Crystal & Space group & Functional & Result \\
\hline
Cs2Mo3As3 & P-6m2 & r2SCAN+rVV10 & unscreened free-electron (Drude) plasma energy 1.49 eV; smallest principal value of unscreened ħω_p 0.56 eV; energy of the lowest plasmon mode 9.09 eV; solar absorptivity of the opaque material 63 %; visible light transmission (VLT) through a 10 nm film 27 %; spectral width of the hyperbolic regime 0.00 eV \\
MoCo2B4 & Immm & r2SCAN meta-GGA & unscreened free-electron (Drude) plasma energy 3.94 eV; smallest principal value of unscreened ħω_p 3.33 eV; solar absorptivity of the opaque material 44 %; visible light transmission (VLT) through a 10 nm film 20 %; spectral width of the hyperbolic regime 0.00 eV; absorptive part ε2 of the interband dielectric function averaged from 800 to 2500 nm 34 \\
La2MgGa & Cmcm & r2SCAN meta-GGA & unscreened free-electron (Drude) plasma energy 2.80 eV; smallest principal value of unscreened ħω_p 1.97 eV; energy of the lowest plasmon mode 11.37 eV; −ε′/ε″ (633 nm) 0.15; solar absorptivity of the opaque material 38 %; visible light transmission (VLT) through a 10 nm film 19 % \\
ordered La3GeSe0.5S1.5 & C2/m & r2SCAN+rVV10 & unscreened free-electron (Drude) plasma energy 3.26 eV; energy of the lowest plasmon mode 11.83 eV; solar absorptivity of the opaque material 64 %; visible light transmission (VLT) through a 10 nm film 53 %; spectral width of the hyperbolic regime 0.00 eV; absorptive part ε2 of the interband dielectric function averaged from 800 to 2500 nm 7.0 \\
Ca2GaSn & P2_1/m & r2SCAN meta-GGA & unscreened free-electron (Drude) plasma energy 2.67 eV; smallest principal value of unscreened ħω_p 1.50 eV; energy of the lowest plasmon mode 12.40 eV; solar absorptivity of the opaque material 55 %; visible light transmission (VLT) through a 10 nm film 26 %; spectral width of the hyperbolic regime 0.31 eV \\
YAgZn17 & R3m & r2SCAN meta-GGA & unscreened free-electron (Drude) plasma energy 3.94 eV; smallest principal value of unscreened ħω_p 3.70 eV; energy of the lowest plasmon mode 12.05 eV; −ε′/ε″ (633 nm) 0.36; solar absorptivity of the opaque material 27 %; visible light transmission (VLT) through a 10 nm film 12 % \\
Sc2NbRu3 & Cmmm & r2SCAN meta-GGA & unscreened free-electron (Drude) plasma energy 5.09 eV; smallest principal value of unscreened ħω_p 4.70 eV; energy of the lowest plasmon mode 11.34 eV; solar absorptivity of the opaque material 45 %; visible light transmission (VLT) through a 10 nm film 17 %; spectral width of the hyperbolic regime 0.00 eV \\
Mg4Sn & Imma & r2SCAN meta-GGA & unscreened free-electron (Drude) plasma energy 5.57 eV; smallest principal value of unscreened ħω_p 4.96 eV; energy of the lowest plasmon mode 12.02 eV; −ε′/ε″ (633 nm) 1.2; solar absorptivity of the opaque material 19 %; visible light transmission (VLT) through a 10 nm film 14 % \\
YZr2Cu & Immm & r2SCAN meta-GGA & unscreened free-electron (Drude) plasma energy 4.06 eV; smallest principal value of unscreened ħω_p 3.18 eV; energy of the lowest plasmon mode 13.71 eV; −ε′/ε″ (633 nm) 0.09; solar absorptivity of the opaque material 41 %; visible light transmission (VLT) through a 10 nm film 22 % \\
Y2IrGa2 & C2/m & r2SCAN meta-GGA & unscreened free-electron (Drude) plasma energy 2.77 eV; smallest principal value of unscreened ħω_p 2.07 eV; energy of the lowest plasmon mode 14.10 eV; solar absorptivity of the opaque material 48 %; visible light transmission (VLT) through a 10 nm film 29 %; spectral width of the hyperbolic regime 0.00 eV \\
YScMg & I4mm & r2SCAN meta-GGA & unscreened free-electron (Drude) plasma energy 2.83 eV; smallest principal value of unscreened ħω_p 2.55 eV; energy of the lowest plasmon mode 11.98 eV; −ε′/ε″ (633 nm) 0.03; solar absorptivity of the opaque material 42 %; visible light transmission (VLT) through a 10 nm film 24 % \\
MgRh5Zn6 & Immm & r2SCAN meta-GGA & unscreened free-electron (Drude) plasma energy 4.52 eV; smallest principal value of unscreened ħω_p 4.19 eV; energy of the lowest plasmon mode 13.43 eV; −ε′/ε″ (633 nm) 0.27; solar absorptivity of the opaque material 41 %; visible light transmission (VLT) through a 10 nm film 26 % \\
Zr2IrPt5 & Pbam & r2SCAN meta-GGA & unscreened free-electron (Drude) plasma energy 3.34 eV; smallest principal value of unscreened ħω_p 3.12 eV; energy of the lowest plasmon mode 12.96 eV; solar absorptivity of the opaque material 45 %; visible light transmission (VLT) through a 10 nm film 16 %; spectral width of the hyperbolic regime 0.00 eV \\
Zr3Ag5 & P4/mmm & r2SCAN meta-GGA & unscreened free-electron (Drude) plasma energy 3.66 eV; smallest principal value of unscreened ħω_p 3.33 eV; energy of the lowest plasmon mode 9.36 eV; −ε′/ε″ (633 nm) 0.67; solar absorptivity of the opaque material 32 %; visible light transmission (VLT) through a 10 nm film 23 % \\
HfNi2Sn2 & P4/nmm & r2SCAN meta-GGA & unscreened free-electron (Drude) plasma energy 3.71 eV; smallest principal value of unscreened ħω_p 3.51 eV; energy of the lowest plasmon mode 14.45 eV; solar absorptivity of the opaque material 45 %; visible light transmission (VLT) through a 10 nm film 22 %; spectral width of the hyperbolic regime 0.00 eV \\
Sc4GaAsTe2 & P2/m & r2SCAN meta-GGA & unscreened free-electron (Drude) plasma energy 2.20 eV; smallest principal value of unscreened ħω_p 2.00 eV; energy of the lowest plasmon mode 16.46 eV; solar absorptivity of the opaque material 58 %; visible light transmission (VLT) through a 10 nm film 40 %; spectral width of the hyperbolic regime 0.00 eV \\
VCrFeAl & F-43m & r2SCAN meta-GGA & unscreened free-electron (Drude) plasma energy 2.69 eV; energy of the lowest plasmon mode 17.26 eV; solar absorptivity of the opaque material 46 %; visible light transmission (VLT) through a 10 nm film 15 %; absorptive part ε2 of the interband dielectric function averaged from 800 to 2500 nm 23 \\
Mg3Au2In3 & P-62m & r2SCAN meta-GGA & unscreened free-electron (Drude) plasma energy 7.01 eV; smallest principal value of unscreened ħω_p 6.76 eV; energy of the lowest plasmon mode 10.66 eV; −ε′/ε″ (633 nm) 1.8; solar absorptivity of the opaque material 16 %; visible light transmission (VLT) through a 10 nm film 18 % \\
Zr2Nb2Pt & I4/mmm & r2SCAN meta-GGA & unscreened free-electron (Drude) plasma energy 4.80 eV; smallest principal value of unscreened ħω_p 4.04 eV; energy of the lowest plasmon mode 10.89 eV; −ε′/ε″ (633 nm) 0.32; solar absorptivity of the opaque material 35 %; visible light transmission (VLT) through a 10 nm film 17 % \\
Ba2Au3ZnIn4 & P-4m2 & r2SCAN meta-GGA & unscreened free-electron (Drude) plasma energy 4.64 eV; smallest principal value of unscreened ħω_p 3.80 eV; energy of the lowest plasmon mode 10.20 eV; −ε′/ε″ (633 nm) 0.71; solar absorptivity of the opaque material 36 %; visible light transmission (VLT) through a 10 nm film 32 % \\
Ba2Ca3InAl5 & P-6m2 & r2SCAN meta-GGA & unscreened free-electron (Drude) plasma energy 2.52 eV; smallest principal value of unscreened ħω_p 2.38 eV; energy of the lowest plasmon mode 10.85 eV; solar absorptivity of the opaque material 42 %; visible light transmission (VLT) through a 10 nm film 28 %; spectral width of the hyperbolic regime 0.00 eV \\
Cu3Zn2 & Fdd2 & r2SCAN meta-GGA & unscreened free-electron (Drude) plasma energy 7.25 eV; smallest principal value of unscreened ħω_p 6.69 eV; energy of the lowest plasmon mode 13.01 eV; −ε′/ε″ (633 nm) 0.80; solar absorptivity of the opaque material 27 %; visible light transmission (VLT) through a 10 nm film 25 % \\
TiCoIrGa & F-43m & r2SCAN meta-GGA & unscreened free-electron (Drude) plasma energy 3.14 eV; energy of the lowest plasmon mode 16.31 eV; solar absorptivity of the opaque material 52 %; visible light transmission (VLT) through a 10 nm film 23 %; absorptive part ε2 of the interband dielectric function averaged from 800 to 2500 nm 18 \\
Sr3Pt2Sn4 & C2/m & r2SCAN meta-GGA & unscreened free-electron (Drude) plasma energy 2.77 eV; smallest principal value of unscreened ħω_p 2.28 eV; energy of the lowest plasmon mode 11.51 eV; solar absorptivity of the opaque material 49 %; visible light transmission (VLT) through a 10 nm film 32 %; spectral width of the hyperbolic regime 0.00 eV \\
ordered Hf0.5Zr1.5InC & P3m1 & r2SCAN meta-GGA & unscreened free-electron (Drude) plasma energy 3.88 eV; smallest principal value of unscreened ħω_p 1.74 eV; energy of the lowest plasmon mode 15.51 eV; solar absorptivity of the opaque material 48 %; visible light transmission (VLT) through a 10 nm film 24 %; spectral width of the hyperbolic regime 0.00 eV \\
BaRh2Sn2 & I4/mmm & r2SCAN meta-GGA & unscreened free-electron (Drude) plasma energy 3.46 eV; smallest principal value of unscreened ħω_p 3.01 eV; energy of the lowest plasmon mode 11.52 eV; solar absorptivity of the opaque material 47 %; visible light transmission (VLT) through a 10 nm film 28 %; spectral width of the hyperbolic regime 0.00 eV \\
YZrGa & P4/nmm & r2SCAN meta-GGA & unscreened free-electron (Drude) plasma energy 3.02 eV; smallest principal value of unscreened ħω_p 2.35 eV; energy of the lowest plasmon mode 14.14 eV; −ε′/ε″ (633 nm) 0.28; solar absorptivity of the opaque material 45 %; visible light transmission (VLT) through a 10 nm film 33 % \\
Hf6RhAs2 & P-62m & r2SCAN meta-GGA & unscreened free-electron (Drude) plasma energy 3.67 eV; smallest principal value of unscreened ħω_p 2.20 eV; energy of the lowest plasmon mode 18.75 eV; −ε′/ε″ (633 nm) 0.08; solar absorptivity of the opaque material 44 %; visible light transmission (VLT) through a 10 nm film 22 % \\
TiIrPdGa & I-4m2 & r2SCAN meta-GGA & unscreened free-electron (Drude) plasma energy 1.75 eV; smallest principal value of unscreened ħω_p 1.49 eV; energy of the lowest plasmon mode 13.84 eV; solar absorptivity of the opaque material 45 %; visible light transmission (VLT) through a 10 nm film 18 %; spectral width of the hyperbolic regime 0.00 eV \\
BaGa & Pnma & r2SCAN meta-GGA & unscreened free-electron (Drude) plasma energy 2.04 eV; smallest principal value of unscreened ħω_p 1.41 eV; energy of the lowest plasmon mode 9.49 eV; solar absorptivity of the opaque material 51 %; visible light transmission (VLT) through a 10 nm film 26 %; spectral width of the hyperbolic regime 0.00 eV \\
L21 Pd2ZrIn & - & r2SCAN meta-GGA & unscreened free-electron (Drude) plasma energy 4.37 eV; energy of the lowest plasmon mode 12.41 eV; solar absorptivity of the opaque material 46 %; visible light transmission (VLT) through a 10 nm film 37 %; absorptive part ε2 of the interband dielectric function averaged from 800 to 2500 nm 31 \\
ordered In0.25Ga0.625Al0.125 & P-1 & r2SCAN meta-GGA & unscreened free-electron (Drude) plasma energy 8.42 eV; smallest principal value of unscreened ħω_p 7.71 eV; energy of the lowest plasmon mode 12.88 eV; −ε′/ε″ (633 nm) 1.0; solar absorptivity of the opaque material 16 %; visible light transmission (VLT) through a 10 nm film 9 % \\